First-principles data

- InGa2AlSb2As2 (No. 8): PBEsol mean atomic volume 26.9 Å³/atom
- Ba-Ca compound Ba3Ca (No. 123): r2SCAN (remark: doubtful) basal-plane ρe-ph at room temperature 111.1 μΩ cm, phonon-induced electrical resistivity in the c direction at room temperature 125.2 μΩ cm, e-ph coupling constant 0.406, electron MFP at room temperature 3.700 nm
- Rh-Pd-Al compound Rh2PdAl3 (No. 123): PBEsol mean atomic volume 13.5 Å³/atom
- Mg-Sc-Ni compound MgScNi (No. 107): HSE06 lowest zone-center optical phonon frequency (negative if imaginary) 178.1 1/cm
- Sr3CaSe4 (Cmmm): PET-OMat-S+D3(BJ) (machine-learned potential) Hill-averaged shear modulus GH 30.10 GPa, Hill-averaged Young's modulus 73.82 GPa, maximum zone-centre vibrational frequency of the computational cell 200.4 1/cm, Hill-averaged Poisson ratio 0.226, aggregate compressional wave velocity VP 4.376 km/s, S-wave velocity of the polycrystalline material 2.603 km/s
- Pb4S3Te (No. 65): LDA formation energy per atom -0.52 eV/atom
- tin silicide (SnSi7) (No. 25), at 1 GPa: AM05 calculated energy gap 0.19 eV
- ScAgHfS4 (Imma), on the lattice of ScAgTiS4: r2SCAN+rVV10 calculated energy gap 0.57 eV